Simulation summary

## Ga3In5PAs7 in Pmm2, #25, Al on the Ga site (next to 3 As and 1 P), 1 of 6 replaced
PBEsol results
substitution energy: -0.29 eV

## GaRu4Zr3 in R-3m, #166, Si on the Ga site, 1 of 4 replaced
r2SCAN+SOC results
substitution energy: -0.32 eV

## Sn2Zn2Ba3 in C2/m, #12, Sr on the Ba site (8-fold site), 1 of 12 replaced
r2SCAN+SOC results
remark: doubtful: it includes the strain energy of another functional's geometry
substitution energy: 0.04 eV

## Pb2CaSrTe4 in P2/m, #10, Al on the Pb site (site 1 of 2), 1 of 8 replaced
HSE06 results
substitution energy: 1.44 eV

## ZnPdYGe2 in I-4m2, #119, Al on the Ge site, 1 of 10 replaced
r2SCAN results
substitution energy: -0.21 eV

## SrPtCuZn in R3m, Ag substituting for Zn, 1 in 8
HSE06 results
remark: doubtful
substitution energy: 0.88 eV

## GaHf5Sb3 in P63/mcm, #193, Al on the Ga site, 1 of 4 replaced
HSE06 results
substitution energy: 0.62 eV

## monoclinic BiBaO3 in C2/m, #12, Mn on the Bi site (site 1 of 2), 1 of 6 replaced
WC results
remark: doubtful: it includes the strain energy of another functional's geometry
substitution energy: -1.88 eV